Simulation summary

At the r2SCAN level, fluorine incorporated on the oxygen sublattice (next to 3 Ir) in rhombohedral Ir3TiO8 (R-3) (site fraction 1/16) shows a lattice constant a of 6.975 Å, a c-axis length of 8.434 Å, an average distance from the dopant site to its 3 nearest neighbors of 2.083 Å and a volume change per atom of 1.078 %.

At the r2SCAN level, aluminum incorporated on the tin sublattice in rhombohedral Sn3TiS7Se (R3m) (site fraction 1/6) shows a lattice constant a of 7.438 Å, a c-axis length of 17.17 Å, an average distance from the dopant site to its 6 nearest neighbors of 2.466 Å and a volume change per atom of -2.686 %.

According to r2SCAN, orthorhombic V2TiC (Cmcm) has a lattice constant a of 3.072 Å, a length of lattice vector b of 8.731 Å, a c-axis length of 6.856 Å, a volumetric mass density of 5.842 g/cc, a mean NN distance of 2.220 Å and a min. internuclear distance of 2.160 Å.

At the HSE06 level, chlorine incorporated on the oxygen sublattice (site 1 of 9) in monoclinic ScLuLa4O9 (Cm) (site fraction 1/18) shows a lattice constant a of 19.35 Å, a length of lattice vector b of 3.974 Å, a c-axis length of 6.464 Å, an average distance from the dopant site to its nearest neighbor of 2.674 Å and a volume change per atom of 3.163 %.

At the PBEsol level, monoclinic Bi3ScS6 (P21/m) shows a lattice constant a of 11.18 Å, a length of lattice vector b of 3.840 Å, a c-axis length of 11.33 Å, a volumetric mass density of 6.083 g/cc, a mean NN distance of 2.650 Å and a lattice angle β of the conventional cell of 104.1 degrees.

At the r2SCAN level, orthorhombic AlNiLaMg (Cmc21) shows a lattice constant a of 4.408 Å, a length of lattice vector b of 9.836 Å, a c-axis length of 7.516 Å, a volumetric mass density of 5.073 g/cc, a mean NN distance of 2.604 Å and a min. internuclear distance of 2.603 Å.

According to r2SCAN, monoclinic Zn5Hg3Te8 (Cm) has a lattice constant a of 15.38 Å, a length of lattice vector b of 8.886 Å and a c-axis length of 7.703 Å.

At the PBEsol level, beta-SrHN shows a lattice constant a of 7.462 Å, a length of lattice vector b of 3.897 Å, a c-axis length of 5.577 Å, a volumetric mass density of 4.204 g/cc, a mean NN distance of 1.533 Å and a min. internuclear distance of 1.042 Å.

At the r2SCAN+rVV10 level, SnMoSe3Te (Pm) shows a lattice constant a of 6.643 Å, a length of lattice vector b of 3.551 Å, a c-axis length of 6.732 Å, a volumetric mass density of 6.428 g/cc, a mean NN distance of 2.610 Å and a lattice angle β of the conventional cell of 109.6 degrees.

At the r2SCAN level, Ga3BN2P2 (P3m1) shows a lattice constant a of 3.341 Å and a c-axis length of 11.27 Å.

According to r2SCAN, cadmium incorporated on the tin sublattice in antiperovskite SnY3C (site fraction 1/8) has a lattice constant a of 4.892 Å, an average distance from the dopant site to its 12 nearest neighbors of 3.445 Å and a volume change per atom of 0.246 %.

According to HSE06, rhombohedral HgCd2MgTe4 (R3m) has a lattice constant a of 4.628 Å, a c-axis length of 45.22 Å, a volumetric mass density of 5.703 g/cc, a mean NN distance of 2.825 Å and a min. internuclear distance of 2.802 Å.

At the r2SCAN level, magnesium incorporated on the nickel sublattice in cubic Ni2FeO4 (Fd-3m) (25% Mg substitution) (remark: doubtful: two programs disagree under PBEsol) shows a lattice constant a of 8.241 Å and a volume change per atom of 0.168 %.

At the r2SCAN level, silicon incorporated on the indium sublattice in cubic InAgYCa (F-43m) (site fraction 1/8) shows a lattice constant a of 7.409 Å, an average distance from the dopant site to its 8 nearest neighbors of 3.096 Å and a volume change per atom of -1.453 %.

At the r2SCAN level, Y3Zn2Ga4 (C2/m) shows a lattice constant a of 10.62 Å, a length of lattice vector b of 4.311 Å and a c-axis length of 8.359 Å.

At the r2SCAN level, antimony incorporated on the tin sublattice (4-fold site) in cubic Sn7Ru3 (Im-3m) (site fraction 1/28) shows a lattice constant a of 9.399 Å, an average distance from the dopant site to its 4 nearest neighbors of 2.730 Å and a volume change per atom of -0.193 %.

At the r2SCAN level, LaRuFeP2 (I-4m2) shows a lattice constant a of 3.913 Å, a c-axis length of 11.03 Å, a volumetric mass density of 7.034 g/cc, a mean NN distance of 2.449 Å and a min. internuclear distance of 2.258 Å.

At the HSE06 level, molybdenum incorporated on the tantalum sublattice in monoclinic TaLaBa2O6 (C2/m) (site fraction 1/4) shows a lattice constant a of 10.48 Å, a length of lattice vector b of 6.087 Å, a c-axis length of 6.145 Å, an average distance from the dopant site to its 6 nearest neighbors of 1.975 Å and a volume change per atom of -0.415 %.

At the HSE06 level, silicon incorporated on the arsenic sublattice in monoclinic CsH6AsC2Se2 (C2/c) (site fraction 1/4) shows a lattice constant a of 10.09 Å, a length of lattice vector b of 10.35 Å, a c-axis length of 9.879 Å, an average distance from the dopant site to its 2 nearest neighbors of 1.866 Å and a volume change per atom of 0.728 %.

At the HSE06 level, palladium incorporated on the molybdenum sublattice (site 2 of 2) in beta-magnesium molybdate (site fraction 1/4) shows a lattice constant a of 10.10 Å, a length of lattice vector b of 9.392 Å, a c-axis length of 7.001 Å, an average distance from the dopant site to its 4 nearest neighbors of 1.800 Å and a volume change per atom of -0.772 %.

At the PBEsol level, rhodium incorporated on the silicon sublattice in alpha-diplatinum silicide (site fraction 1/8) shows a lattice constant a of 4.019 Å, a c-axis length of 5.746 Å, an average distance from the dopant site to its 8 nearest neighbors of 2.559 Å and a volume change per atom of 1.177 %.

According to PBEsol, orthorhombic AuCu3La2As4 (C222) has a lattice constant a of 6.189 Å, a length of lattice vector b of 6.221 Å and a c-axis length of 9.687 Å.

At the r2SCAN level, tetragonal Cu4Pt (I4/mmm) shows a lattice constant a of 2.788 Å, a c-axis length of 15.76 Å, a volumetric mass density of 12.18 g/cc, a mean NN distance of 2.496 Å and a min. internuclear distance of 2.464 Å.

According to r2SCAN, sodium incorporated on the bismuth sublattice in anti-ThCr2Si2-type BiLa2O2 (site fraction 1/5) has a lattice constant a of 4.127 Å, a c-axis length of 13.93 Å, an average distance from the dopant site to its 20 nearest neighbors of 3.865 Å and a volume change per atom of 0.306 %.